First-principles data

compound & system & method & remark & result \\
\hline
metal-insulator-metal stack of monoclinic (010) ZrO$_2$ with (001) TiN electrodes and an additional oxygen dose of 5.5 × 10¹⁴ atoms/cm² & added Cl atom (bonded to 1 Ti at 2.48 Å and 2 Zr at 2.57 to 2.74 Å; 2.3 Å into the monoclinic ZrO2(010) from the electrode's outer plane) at interstitial Cl (2.3 Å into the monoclinic ZrO2(010) from the electrode's outer plane) in a stack & PBEsol ΔSCF on r²SCAN geometries & atoms' shifts narrowly missed their lab check; one small model of the interface; the oxide's binding energies are probably too high & Fermi-level-referenced Cl 2p3/2 binding energy (calibrated with one measured line) 198.63 eV \\
bare AlN(10-10) & Cl atom (bonded to Cl) of intact adsorbed Cl2, coverage 1.08 per nm² & HSE06 ΔSCF on r²SCAN+rVV10 geometries & its lab check passed, but had no case like this; at best metastable, as a reacted form is lower & Cl 2p3/2 core ionization energy (relative to the vacuum level of the surface with no adsorbate, calibrated using one experimental peak) 202.28 eV \\